[MACE-MPA-0 (machine-learned potential)] tetragonal Pb3Hg2S5 (I4/mmm, No. 139): formation enthalpy = -0.3 eV/atom
[PET-OMat-S (machine-learned potential)] hexagonal Y3Co2Zn4 (P-6, No. 174): formation enthalpy = -0.3 eV/atom
[LDA] SO2 (Aea2) (remark: doubtful: it includes the strain energy of another functional's geometry): formation enthalpy = -1.2 eV/atom
[MACE-MPA-0 (machine-learned potential)] orthorhombic Ta2CuCo3Ni2 (Cmmm, No. 65): formation enthalpy = -0.2 eV/atom
[PET-OMat-S (machine-learned potential)] TaMoCo4 (P-3m1): formation enthalpy = -0.1 eV/atom
[BEEF-vdW] rhombohedral Hg5Cd2Te7 (R-3m, No. 166) (remark: doubtful: it includes the strain energy of another functional's geometry): formation enthalpy = 0.0 eV/atom
[mBEEF] hexagonal titanium(II) oxide (TiO) (P-62m, No. 189): formation enthalpy = -2.7 eV/atom [observed: TiO (cubic, Fm-3m): formation enthalpy -519.7 kJ/mol, or -2.693 eV/atom (298 K)]
[MACE-MPA-0 (machine-learned potential)] tetragonal CoGa2 (P4/mmm, No. 123): formation enthalpy = -0.3 eV/atom
[PBEsol] trigonal Hg2Mg2SeTe3 (P3m1, No. 156): formation enthalpy = -0.5 eV/atom
[MS1] monoclinic HfSn2Se6 (C2/m, No. 12) (remark: doubtful: it includes the strain energy of another functional's geometry): formation enthalpy = -0.6 eV/atom
[r2SCAN] tetragonal FeNiAu2 (P4mm, No. 99) (remark: doubtful: it includes the strain energy of another functional's geometry): formation enthalpy = 0.1 eV/atom
[r2SCAN] rhombohedral LaNi4Sb2 (R-3m, No. 166): formation enthalpy = -0.4 eV/atom
[r2SCAN] orthorhombic Pt3PbSb2 (Cmcm, No. 63): formation enthalpy = -0.4 eV/atom
[r2SCAN+rVV10] tetragonal NiPdCu4Zn6 (I4/mmm, No. 139): formation enthalpy = -0.2 eV/atom
[r2SCAN] orthorhombic NiAu8In5 (Amm2, No. 38): formation enthalpy = -0.1 eV/atom
[r2SCAN+rVV10] PtZrSnSe6 (P-31m): formation enthalpy = -0.8 eV/atom
[r2SCAN] Li2Ti3TaO8 (P4332): formation enthalpy = -3.0 eV/atom
[HSE06] orthorhombic Sr4Pt3P (Pmm2, No. 25): formation enthalpy = -0.9 eV/atom
[SOGGA] monoclinic NbPt3S8 (C2/m, No. 12) (remark: doubtful: it includes the strain energy of another functional's geometry): formation enthalpy = -0.5 eV/atom
[mBEEF] monoclinic Hf4CoNi3Si4 (Pm, No. 6) (remark: doubtful: it includes the strain energy of another functional's geometry): formation enthalpy = -0.8 eV/atom
[r2SCAN] tetragonal RhNi6Au (P4/mmm, No. 123) (remark: doubtful: it includes the strain energy of another functional's geometry): formation enthalpy = 0.0 eV/atom
[RPA@r2SCAN] BaBiSbB2O7 (R3): formation enthalpy = -2.2 eV/atom
[r2SCAN] NiCoSe3 (Cmc21): formation enthalpy = -0.2 eV/atom
[PBEsol] CdScAu (P-62m): formation enthalpy = -0.6 eV/atom